First-principles data

## TiAl3 (I4/mmm), Os migration by the vacancy mechanism, starting from Os on Al's site and a vacancy of Al, whose lowest pair has Os moved to Ti's site
DFT-r2SCAN results
remark: not checked against measurements; the host rearranges differently round the pair and the lone vacancy
solute-vacancy binding energy (positive if they attract): 0.69 eV

## cubic calcium difluoride, Se$_\text{F}$ defect
r²SCAN with HSE06 band edges results
remark: a further charge may be stable; this method missed its lab check
lowest stable charge: -1 e